Simulation summary

intermetallic BaMgPdZn (R3m, #160), Cd dopant on a Mg site, 1 in 8 by PET-MAD-S 1.6 (machine-learned potential) → substitution energy E<sub>sub</sub> 0.03 eV
Sn<sub>4</sub>AsTe<sub>7</sub> (P-3m1, #164), Br dopant on a Te site (site 4 of 4), 1 in 21 by PET-MAD-S 1.6 (machine-learned potential) (remark: doubtful: it includes the strain energy of another functional's geometry) → substitution energy E<sub>sub</sub> -0.72 eV
ordered Cd<sub>0.2</sub>Hg<sub>0.8</sub>Te (Cm, #8), In dopant on a Hg site (site 2 of 2), 1 in 12 by DFT (LDA) (remark: doubtful) → substitution energy E<sub>sub</sub> 0.13 eV
ordered Ge<sub>0.875</sub>Si<sub>0.125</sub> (Pm, #6), P dopant on a Ge site (site 7 of 7), 1 in 28 by PET-OMat-S (machine-learned potential) → substitution energy E<sub>sub</sub> 0.14 eV
NiZnAl4 (Fddd), Sn substituting for Al, 1 in 16 by TM (remark: doubtful: it includes the strain energy of another functional's geometry) → substitution energy E<sub>sub</sub> 0.11 eV
potassium sodium yttrium chloride (KNa<sub>2</sub>YCl<sub>6</sub>) (R3, #146), Se dopant on a Cl site (site 1 of 2), 1 in 18 by r2SCAN+D3(BJ)-ATM (remark: doubtful: it includes the strain energy of another functional's geometry) → substitution energy E<sub>sub</sub> 3.23 eV
Co2AlSi2 (P-3m1), Pd substituting for Al, 1 in 6 by DFT-r2SCAN (remark: doubtful) → substitution energy E<sub>sub</sub> 1.91 eV
Sc<sub>4</sub>GeTe<sub>3</sub> (Cmmm, #65), As dopant on a Ge site, 1 in 4 by DFT-r2SCAN → substitution energy E<sub>sub</sub> -1.04 eV
PtSbSe (P3m1), Mo substituting for Sb, 1 in 9 by DFT-HSE06 → substitution energy E<sub>sub</sub> 1.60 eV
manganese aluminum silicide (Mn<sub>3</sub>Al<sub>9</sub>Si) (P6<sub>3</sub>/mmc, #194), Zn dopant on an Al site (13-fold site), 1 in 18 by DFT (LDA) (remark: doubtful: it includes the strain energy of another functional's geometry) → substitution energy E<sub>sub</sub> 0.36 eV
SrO2 (Cmcm), Y substituting for Sr, 1 in 12 by MACE-MPA-0 (machine-learned potential) (remark: doubtful: it relaxed to a cell whose proportions differ from the given one's by over 8%) → substitution energy E<sub>sub</sub> -1.39 eV
GeSi11C2 (R3m), O substituting for C (site 1 of 2), 1 in 6 by DFT-HSE06 (remark: doubtful: this method may have relaxed the cell to another structure than the given one) → substitution energy E<sub>sub</sub> -4.12 eV
SrSi2-type barium disilicide, Pb dopant on a Si site, 1 in 32 by SevenNet-l3i5 (machine-learned potential) → substitution energy E<sub>sub</sub> 0.18 eV
CrMn2Si (Fm-3m), Cd substituting for Mn, 1 in 16 by SevenNet-0 (machine-learned potential) → substitution energy E<sub>sub</sub> 3.60 eV
Ti<sub>2</sub>SiAs<sub>3</sub> (P-4m2, #115), Hf dopant on a Ti site, 1 in 8 by DFT-PBEsol → substitution energy E<sub>sub</sub> -0.11 eV
silver aluminum telluride (I-42d, #122), Ta dopant on an Al site, 1 in 8 by DFT-PBEsol → substitution energy E<sub>sub</sub> 2.75 eV
Pb<sub>8</sub>SSe<sub>6</sub>Te (Cmmm, #65), P dopant on a Se site (site 2 of 2), 1 in 12 by MACE-MPA-0 (machine-learned potential) → substitution energy E<sub>sub</sub> 1.85 eV
NaInSeTe (Cc, #9), Bi dopant on a Te site, 1 in 8 by DFT-r2SCAN (remark: doubtful: it includes the strain energy of another functional's geometry) → substitution energy E<sub>sub</sub> 1.78 eV
ZrTi3Ge3Si5 (P2), Ga substituting for Ge (next to 2 Ge, 7 Si, 3 Ti and 2 Zr), 1 in 9 by DFT-r2SCAN → substitution energy E<sub>sub</sub> 0.21 eV
ordered InTe<sub>0.25</sub>S<sub>0.75</sub> (Pm, #6), Bi dopant on a Te site, 1 in 4 by DFT-PBEsol → substitution energy E<sub>sub</sub> 1.46 eV
intermetallic TaMn<sub>2</sub>Ga (P4/mmm, #123), Sc dopant on a Ta site, 1 in 8 by DFT-PBEsol → substitution energy E<sub>sub</sub> 0.39 eV
NiAs-type AlP (P63/mmc), Sb substituting for P, 1 in 18 by PET-MAD-S 1.6 (machine-learned potential) → substitution energy E<sub>sub</sub> 1.42 eV
ScPS4, Sn substituting for Sc in a sheet, 1 in 6 by DFT-PBEsol → substitution energy E<sub>sub</sub> 4.37 eV
hR24-tungsten triboride, P dopant on a B site, 1 in 24 by DFT-r2SCAN → substitution energy E<sub>sub</sub> 2.68 eV